Simulation summary

We ran RPBE//r2SCAN+rVV10 on the reaction H(surface) + HCl(g) → Cl(surface) + H2(g) on Si(110), with one H on each top Si atom, after replacing 7.2 H per nm² by Cl (1.25 nm² cell) (remark: r2SCAN+rVV10 missed its lab check on metals) and found that its coverage-averaged reaction energy, 0 → this coverage is -0.39 eV and its average reaction energy from 4.8 per nm² to this coverage is -0.17 eV. We ran RPBE//r2SCAN+rVV10 on the reaction O(g) → O(surface) on initially unpassivated aluminum (111) surface with oxygen adsorbed to an areal density of 3.6 atoms/nm² (surface area of 0.83 nm² per cell) (remark: r2SCAN+rVV10 missed its lab check) and found that its coverage-averaged reaction energy, 0 → this coverage is -6.92 eV.